First-principles data

orthorhombic MgSiN₂ (space group Pna2₁, orthorhombic), at 2 GPa by DFT-HSE06 => energy at which optical absorption first reaches 10 per micrometre 6.845 eV, R at 589 nm 10.44 %, real refractive index (589 nm) 1.955, optical extinction coefficient at a wavelength of 589 nm 0.000, real refractive index (193 nm) 2.486, optical extinction coefficient at a wavelength of 193 nm 0.057
C14H24N2NiO15P4 (space group C2/c), at 4 GPa by rVV10 => highest spin magnetic moment among all atomic sites 1.582 μB
Ga₂S₂Te (space group I4₁md, tetragonal), -0.5% uniaxial strain along [100] by DFT-PBEsol => strain energy Es 0.147 meV per atom, axial stress under uniaxial loading (tensile positive) -0.273 GPa
Mg₃ZnPb₂S₄Se₂ (space group P1, triclinic), on the lattice of Mg3ZnCd2S4Se2 by GW (G0W0 from r²SCAN) => theoretical lowest direct band-gap energy E_dir 3.072 eV
Pb₂Zn₂SSe₃ (space group R3m, rhombohedral) by DFT-r2SCAN => harmonic average of the effective mass of holes over crystal directions 0.584 mₑ
VAu (space group P4/mmm, tetragonal) by DFT-PBEsol => D(E) averaged from about 0.2 eV below to about 0.2 eV above EF 1.246 states/eV per atom, mean Fermi velocity ⟨vF⟩ 3.453 10⁵ m/s
AgAu2InBi2 (space group P-4m2) by WC => K0 79 GPa
YTiAu₆ (space group Pmm2, orthorhombic) by mBEEF => D(E) averaged from about 0.2 eV below to about 0.2 eV above EF 0.471 states/eV per atom